Calculated properties

SiCO4 (P2, monoclinic) by DFT-PBEsol -> shortest bond length from Si to its first coordination sphere 1.608 Å, longest Si–X distance (X = first-shell neighbor) 1.642 Å